## CsNaSiO3 (space group C2/m)
r2SCAN results
volume: 18 Å^3/atom

## ScPt<sub>4</sub>Al (space group I4/mmm)
r2SCAN results
volume: 15 Å^3/atom